Calculated properties

Task: estimate the r²SCAN result for a neutral Al vacancy defect (8-fold site) in Al4CoRh3 [P4/mmm] (32-atom host supercell).
Answer: density of states within about 0.4 eV of the Fermi level 0.240 states/eV per atom, spin polarisation near the Fermi level 6.34 %, net spin moment of the cell 1.444 μB and largest spin moment on one atom 0.667 μB

Q: What does v2-sregTM give for a neutral interstitial H atom in Pt5S5Se3Te2 [P3m1] (45-atom host supercell)?
A: The density of states within about 0.4 eV of the Fermi level is 0.223 states/eV per atom.

Q: What does GGA-PBEsol give for a neutral Pd vacancy in Ba5Pd2Au [Fmmm] (32-atom cell) (remark: doubtful: it relaxed to a cell whose proportions differ from the given one's by over 8%)?
A: The density of states within about 0.4 eV of the Fermi level is 0.780 states/eV per atom.

Q: What does r²SCAN give for PV3 [I-4]?
A: The density of states within about 0.4 eV of the Fermi level is 0.794 states/eV per atom.

Q: What does optB88-vdW give for AsHfPTi [P-3m1]?
A: The density of states within about 0.4 eV of the Fermi level is 0.360 states/eV per atom.

Task: estimate the SOGGA result for 9R-BaO3Ru [R-3m].
Answer: density of states within about 0.4 eV of the Fermi level 0.604 states/eV per atom

Task: estimate the BEEF-vdW result for Mo2N6TaW3 [Cm].
Answer: density of states within about 0.4 eV of the Fermi level 0.497 states/eV per atom

Q: What does HISS give for S2SeY3 [P-3m1]?
A: The density of states within about 0.4 eV of the Fermi level is 0.416 states/eV per atom.